Computed values

When one impact of a neutral 25 eV Ar atom on β-Si3N4(0001) with 6.0 NH2/nm² and 6.0 NH/nm², then 5.3 HCl/nm² added (incident along the normal, on a line that passes 1.56 Å from Cl 2.5 Å above the top and 0.60 Å from H 0.7 Å above the top, slab at 0 K, at the moment of the greatest force on the projectile) is calculated with r2SCAN molecular dynamics (remark: one trajectory, not a mean), the force on the projectile is 15.2 eV/Å, the distance from the projectile to the nearest H atom is 1.97 Å, the depth of the projectile (below the host's highest atom, negative above it) is -0.22 Å and the kinetic energy of the projectile is 5.43 eV.